Task: estimate the LDA result for orthorhombic Br3ClHgNa2 (Amm2).
Answer: electron band mass 0.35 m_0

Q: What does SOGGA give for AgRhS2 (R-3m)?
A: The electron band mass is 0.27 m_0.

Q: What does r2SCAN+D3(BJ) give for orthorhombic carbon diselenide (Cmce) (pressurized to 1.5 GPa) (remark: without LO-TO splitting)?
A: The maximum zone-center phonon frequency (no LO-TO splitting) is 1312 cm⁻¹.

Q: What does PBEsol give for Ti3NbAl2 (P-3m1)?
A: The formation energy per atom is -0.33 eV/atom.

Q: What does PBEsol give for tetragonal C5Hf3NV3 (P4/mmm)?
A: The formation energy per atom is -0.71 eV/atom.

Q: What does HSE06 give for rhombohedral Ca2GaO6Pt (R-3)?
A: The DOS near EF (about ±0.2 eV) is 0.277 states/eV per atom.

Task: estimate the RS-DDH result for LuAsO4 (P4/nbm).
Answer: computed smallest valence-to-conduction band gap at the same k-point 6.062 eV

Q: What does HSE06 give for monoclinic Au4PdSn (C2/m) (+0.75% biaxial strain parallel to (010)) (remark: without LO-TO splitting)?
A: The maximum zone-center phonon frequency (no LO-TO splitting) is 141 cm⁻¹.